DFT results

* monoclinic LiAgF4 in P2_1/c, at 5 GPa: DFT-PBEsol (remark: doubtful) hole mass (harmonic mean over directions) 4.527 m_e
* trigonal Sn2ZnCd3SSe5 in P3m1: RPBE hole mass (harmonic mean over directions) 1.101 m_e
* cubic CsKO in F-43m: DFT (r2SCAN) hole mass (harmonic mean over directions) 2.220 m_e
* cerussite (lead(II) carbonate) in Pnma, +2% biaxial strain in the (001) plane: r2SCAN+rVV10 hole mass (harmonic mean over directions) 1.474 m_e, energy relative to the unstrained cell 2.172 meV/atom, mean in-plane stress, positive in tension 1.461 GPa
* trigonal BaSr2Hf3O9 in P-3m1, on the lattice of BaSr2Ti3O9: DFT-PBE (remark: doubtful) hole mass (harmonic mean over directions) 1.143 m_e
* marcasite-type osmium diphosphide: DFT-PBEsol (remark: doubtful) hole mass (harmonic mean over directions) 0.957 m_e
* rhombohedral MgZn4O5 in R3m, at 5 GPa: DFT-PBE hole mass (harmonic mean over directions) 0.545 m_e
* rhombohedral Sc2PbSnO6 in R3: DFT (r2SCAN) hole mass (harmonic mean over directions) 2.484 m_e
* monoclinic Al3InN4 in Cm, +1.5% uniaxial strain along [010]: DFT (r2SCAN) (remark: doubtful) hole mass (harmonic mean over directions) 1.472 m_e
* tetragonal tungstic oxide in P4/ncc, +2.4% biaxial strain in the (001) plane: DFT (r2SCAN) (remark: doubtful) hole mass (harmonic mean over directions) 1.599 m_e, energy relative to the unstrained cell 7.510 meV/atom
* monoclinic In2GeSiO7 in Cm: r2SCAN+D3(BJ)-ATM (remark: doubtful) hole mass (harmonic mean over directions) 2.483 m_e
* InGaPAs in P-4m2, +1.5% biaxial strain in the (001) plane: DFT-PBEsol hole mass (harmonic mean over directions) 0.068 m_e, energy relative to the unstrained cell 3.137 meV/atom, mean in-plane stress, positive in tension 1.422 GPa
* MoSe2, sheet, +2.4% uniaxial strain in its plane, at right angles to a shortest lattice vector: DFT-PBE hole mass (harmonic mean over directions) 0.627 m_e, energy relative to the unstrained cell 5.663 meV/atom, uniaxial stress, positive in tension 2.260 N/m
* orthorhombic PbGe3O8 in Cmmm, on the lattice of PbSi3O8: DFT-PBE hole mass (harmonic mean over directions) 1.409 m_e
* ilmenite NaBiO3 in R-3: GLLB-SC (remark: doubtful) hole mass (harmonic mean over directions) 3.659 m_e
* trigonal ScIn3O6 in P-3m1: DFT (LDA) (remark: doubtful) hole mass (harmonic mean over directions) 2.380 m_e
* monoclinic PbCd5S2Se4 in Cm, -1.5% uniaxial strain along [010]: DFT (LDA) (remark: doubtful) hole mass (harmonic mean over directions) 0.783 m_e
* tetragonal HfSi4C5 in I-4: GFN1-xTB (tight binding) (remark: doubtful) hole mass (harmonic mean over directions) 5.900 m_e
* trigonal Al4Se3S in P3m1: PBEsol+D3(BJ) hole mass (harmonic mean over directions) 0.442 m_e
* orthorhombic GeTi3O8 in Pmmm: GFN1-xTB (tight binding) (remark: doubtful) hole mass (harmonic mean over directions) 0.958 m_e
* Sn2S3Se in P3m1, -1% biaxial strain in the (0001) plane: PBE+D3(BJ) hole mass (harmonic mean over directions) 0.511 m_e, energy relative to the unstrained cell 2.238 meV/atom, mean in-plane stress, positive in tension -1.460 GPa
* tetragonal CdSnO2 in P4/nmm, at 0.5 GPa: DFT (LDA) hole mass (harmonic mean over directions) 0.870 m_e
* orthorhombic MgZn3O4 in Pmm2, -0.75% biaxial strain in the (001) plane: SCAN (remark: doubtful) hole mass (harmonic mean over directions) 0.709 m_e
* monoclinic ZrTi3O8 in P2, -1.6% uniaxial strain along [001]: DFT (r2SCAN) (remark: doubtful) hole mass (harmonic mean over directions) 2.228 m_e
* InGa3Al2N6 in Cm, -1% uniaxial strain along [010]: rSCAN (remark: doubtful) hole mass (harmonic mean over directions) 0.646 m_e
* PbSe2O5 in P21/c, -1.5% uniaxial strain along [010], other dimensions held: r2SCAN+rVV10 hole mass (harmonic mean over directions) 1.504 m_e
* monoclinic TiPtS4 in P2/m: DFT (r2SCAN) hole mass (harmonic mean over directions) 0.480 m_e
* monoclinic HfTi2SiO8 in C2/m: DFT (r2SCAN) hole mass (harmonic mean over directions) 2.296 m_e
* cubic K2NaAsCl6 in Fm-3m, at 4 GPa: DFT-PBE hole mass (harmonic mean over directions) 2.019 m_e
* PbZnNCl in P3m1, +1.5% biaxial strain in the (0001) plane: TASK hole mass (harmonic mean over directions) 1.480 m_e
* orthorhombic AlGaB2N4 in Amm2: PW91 hole mass (harmonic mean over directions) 0.641 m_e
* monoclinic Ge3Si3N8 in Cc: GLLB-SC (remark: doubtful) hole mass (harmonic mean over directions) 1.388 m_e